First-principles data

Task: estimate the r²SCAN+rVV10 result for the reaction Zn-O-H* + InMe3 → Zn-O-InMe2* + CH4 (next cycle's ligand exchange; following O-H* + ZnMe2 → O-ZnMe* + CH4 and then O-ZnMe* + H2O → O-Zn(OH)* + CH4; the grafted Zn is bonded to one O and one OH of the surface) on hydroxylated α-cristobalite SiO$_{2}$(101) (single silanols, 4.9 OH/nm²) (1.63 nm² cell) (remark: charges from the smooth valence density).
Answer: transition-state Bader charge of the reacting oxygen atom -1.25 e, transition-state Bader charge of the reacting hydrogen atom 0.49 e, transition-state Bader charge of the reacting indium atom 1.34 e and transition-state Bader charge of the reacting carbon atom -0.37 e